Calculated properties

ωB97M-V//ωB97X-D3(BJ) gives the gas-phase dissociation MoF5(hmds)⁺ → MoF5 + hmds⁺ (rearranged) (hmds: bis(trimethylsilyl)amido) (remark: not checked against measurements; the ion is at best metastable) a reaction energy for dissociation at 0 K of -1.54 eV.
ωB97M-V//ωB97X-D3(BJ) predicts that the gas-phase dissociation SnMe3(NiPr2)⁻ → SnMe2(NiPr2) + CH3⁻ (remark: not checked against measurements; the ion is at best metastable) has a reaction energy for dissociation at 0 K of 2.24 eV.
ωB97M-V//ωB97X-D3(BJ) gives the gas-phase dissociation RhCp(NCMe)⁻ → RhCp⁻ + MeCN (NCMe: acetonitrile) (remark: not checked against measurements; the ion may have a lower form) a reaction energy for dissociation at 0 K of 1.98 eV.
ωB97M-V//ωB97X-D3(BJ) gives the gas-phase dissociation Fe(CO)3(NCMe)⁺ → Fe(CO)2(NCMe)⁺ (rearranged) + CO (NCMe: acetonitrile) (remark: not checked against measurements; far from the other functionals; a ground state's spin is unsure) a reaction energy for dissociation at 0 K of 0.91 eV.
ωB97M-V//ωB97X-D3(BJ) gives the gas-phase dissociation Hf(NMe2)3(NEtMe)⁺ → Hf(NMe2)2(NEtMe) + NMe2⁺ (rearranged) (remark: not checked against measurements) a reaction energy for dissociation at 0 K of 3.03 eV.
ωB97M-V//ωB97X-D3(BJ) gives the gas-phase dissociation Pd(OH)(dmap)⁻ → Pd(dmap) + OH⁻ (dmap: 1-dimethylamino-2-propoxo) (remark: not checked against measurements) a reaction energy for dissociation at 0 K of 2.70 eV.
ωB97M-V//ωB97X-D3(BJ) gives the gas-phase dissociation Sc(NMe2)2(OH)⁻ → Sc(NMe2)2 + OH⁻ (remark: not checked against measurements) a reaction energy for dissociation at 0 K of 4.03 eV.
ωB97M-V//ωB97X-D3(BJ) predicts that the gas-phase dissociation Cu(nacnac)(C2H4)⁺ → Cu(C2H4)⁺ + nacnac (nacnac: N,N'-dimethyl-2,4-pentanediiminato) (remark: not checked against measurements) has a reaction energy for dissociation at 0 K of 3.95 eV.
ωB97M-V//ωB97X-D3(BJ) predicts that the gas-phase dissociation CrO2H(NMe2)⁺ (rearranged) → Cr(O)H(NMe2)⁺ + O (remark: not checked against measurements; unsure, as CCSD(T) disagrees; the double hybrid and the other functionals disagree; spin-contaminated) has a reaction energy for dissociation at 0 K of 6.40 eV.
ωB97M-V//ωB97X-D3(BJ) gives the gas-phase dissociation CoEt(CO)4⁻ (rearranged) → CoEt(CO)3⁻ (rearranged) + CO (remark: not checked against measurements; the double hybrid and the other functionals disagree) a reaction energy for dissociation at 0 K of 0.65 eV.
ωB97M-V//ωB97X-D3(BJ) gives the gas-phase dissociation NbPhCl4⁺ → NbCl4⁺ + Ph (remark: not checked against measurements) a reaction energy for dissociation at 0 K of 1.24 eV.
ωB97M-V//ωB97X-D3(BJ) predicts that the gas-phase dissociation AlCl2(iPr-amd)⁺ → AlCl2 + iPr-amd⁺ (rearranged) (iPr-amd: N,N'-diisopropylacetamidinato) (remark: not checked against measurements) has a reaction energy for dissociation at 0 K of 2.96 eV.
ωB97M-V//ωB97X-D3(BJ) gives the gas-phase dissociation GeH3(NiPr2)⁺ → GeH3 + NiPr2⁺ (rearranged) (remark: not checked against measurements) a reaction energy for dissociation at 0 K of 0.16 eV.
ωB97M-V//ωB97X-D3(BJ) gives the gas-phase dissociation SePhCl⁻ → SePh + Cl⁻ (remark: not checked against measurements) a reaction energy for dissociation at 0 K of 0.60 eV.
ωB97M-V//ωB97X-D3(BJ) gives the dissociation of Cr(CO)₄(N₂)⁺ into Cr(CO)₃(N₂) and CO⁺ in the gas phase (remark: not checked against measurements; far from the other functionals; the double hybrid and the other functionals disagree; a ground state's spin is unsure) a reaction energy for dissociation at 0 K of 8.79 eV.
ωB97M-V//ωB97X-D3(BJ) gives the gas-phase dissociation MgH(NiPr2)⁻ → MgH + NiPr2⁻ (remark: not checked against measurements; the ion is at best metastable) a reaction energy for dissociation at 0 K of 2.32 eV.
ωB97M-V//ωB97X-D3(BJ) gives the gas-phase dissociation ZrF(NMe2)2⁺ → ZrF(NMe2) + NMe2⁺ (rearranged) (remark: not checked against measurements; a ground state's spin is unsure) a reaction energy for dissociation at 0 K of 4.00 eV.
ωB97M-V//ωB97X-D3(BJ) gives the gas-phase dissociation YH(tBu)2⁺ (rearranged) → YH(tBu) + tBu⁺ (remark: not checked against measurements) a reaction energy for dissociation at 0 K of 2.65 eV.
ωB97M-V//ωB97X-D3(BJ) gives the gas-phase dissociation FeCpEt(CO)2⁻ → FeCp(CO)2 + C2H5⁻ (remark: not checked against measurements; the double hybrid and the other functionals disagree) a reaction energy for dissociation at 0 K of 2.17 eV.
ωB97M-V//ωB97X-D3(BJ) predicts that the gas-phase dissociation Mn(SiH3)(CO)5⁺ → Mn(SiH3)(CO)4⁺ (rearranged) + CO (remark: not checked against measurements; far from the other functionals; the double hybrid and the other functionals disagree) has a reaction energy for dissociation at 0 K of 0.89 eV.
ωB97M-V//ωB97X-D3(BJ) predicts that the gas-phase dissociation NiF(iPr-amd)⁺ → NiF + iPr-amd⁺ (rearranged) (iPr-amd: N,N'-diisopropylacetamidinato) (remark: not checked against measurements; a ground state's spin is unsure) has a reaction energy for dissociation at 0 K of 1.75 eV.
ωB97M-V//ωB97X-D3(BJ) predicts that the gas-phase dissociation LaH(OiPr)2⁺ (rearranged) → La(OiPr)2⁺ + H (remark: not checked against measurements) has a reaction energy for dissociation at 0 K of 0.76 eV.
ωB97M-V//ωB97X-D3(BJ) gives the gas-phase dissociation P(NEt2)2(OH)⁺ → P(NEt2)(OH) + NEt2⁺ (rearranged) (remark: not checked against measurements) a reaction energy for dissociation at 0 K of 1.11 eV.
ωB97M-V//ωB97X-D3(BJ) predicts that the gas-phase dissociation Ge(hmds)(OH)⁻ → Ge(hmds) + OH⁻ (hmds: bis(trimethylsilyl)amido) (remark: not checked against measurements) has a reaction energy for dissociation at 0 K of 3.11 eV.
ωB97M-V//ωB97X-D3(BJ) predicts that the gas-phase dissociation Zr(NMe2)3(OSiH3)⁻ → Zr(NMe2)3 + SiH3O⁻ (remark: not checked against measurements; the ion is at best metastable) has a reaction energy for dissociation at 0 K of 2.39 eV.
ωB97M-V//ωB97X-D3(BJ) gives the gas-phase dissociation PdF(hfac)⁺ → Pd(hfac)⁺ + F (hfac: hexafluoroacetylacetonato) (remark: not checked against measurements) a reaction energy for dissociation at 0 K of 2.12 eV.
ωB97M-V//ωB97X-D3(BJ) predicts that the gas-phase dissociation Y(NHMe)3⁻ → Y(NHMe)2 + NHMe⁻ (remark: not checked against measurements) has a reaction energy for dissociation at 0 K of 3.61 eV.
ωB97M-V//ωB97X-D3(BJ) predicts that the gas-phase unimolecular decomposition of the BCl₂(NC₄H₈) cation to BCl(NC₄H₈) + Cl⁺ (ligand: pyrrolidino) (remark: not checked against measurements) has a reaction energy for dissociation at 0 K of 9.48 eV.
ωB97M-V//ωB97X-D3(BJ) predicts that the breakup of the free negative ion VCl₃(NiPr₂)⁻ into VCl₂(NiPr₂)⁻ and Cl fragments (remark: not checked against measurements) has a reaction energy for dissociation at 0 K of 4.36 eV.
ωB97M-V//ωB97X-D3(BJ) predicts that the gas-phase dissociation Hf(GeH3)(NMe2)3⁻ → Hf(NMe2)3⁻ + GeH3 (remark: not checked against measurements; the ion is at best metastable; a dipole-bound anion wouldn't show in this basis) has a reaction energy for dissociation at 0 K of 2.85 eV.
ωB97M-V//ωB97X-D3(BJ) gives the gas-phase dissociation TiCl3(dmp)⁺ → TiCl3 + dmp⁺ (rearranged) (dmp: 3-dimethylaminopropyl) (remark: not checked against measurements; the ion is at best metastable) a reaction energy for dissociation at 0 K of -0.57 eV.
ωB97M-V//ωB97X-D3(BJ) predicts that the gas-phase dissociation P(NH2)(NHtBu)2⁺ → P(NH2)(NHtBu) + NHtBu⁺ (rearranged) (remark: not checked against measurements) has a reaction energy for dissociation at 0 K of 1.35 eV.